Computed values

Task: estimate the DFT (r2SCAN) result for an O atom (bonded to 3 Ga and 1 Zn; to 2 Ga without the defect; 3.39 Å from the defect) at an O vacancy holding one H (charge -1; as H on metal; the missing O was bonded to 1 In and 2 Ga; nearest metals Ga at 1.7 Å, Ga at 1.8 Å, In at 2.5 Å, Ga at 3.4 Å and Zn at 3.4 Å) in non-crystalline InGaZnO4 formed by cooling at 270 kelvin per picosecond (remark: such values missed their lab check; a learned potential made the glass; metals trap two of the electrons, and in HSE06 such forms are almost never as stable as charge +1; includes a lasting rearrangement of the glass; the sign means little, as η is near 1).
Answer: ¹⁷O quadrupolar coupling constant C_Q -4.35 MHz and η (EFG) 0.95